Calculated properties

LiP₅ [Pna2₁] by r2SCAN => mean Bader charge (Li) 0.89 e, mean Bader charge (P) -0.18 e
ZnIn₂SeS₃ [P2/m] by r2SCAN+rVV10 => elastic constant (C46) -2.4 GPa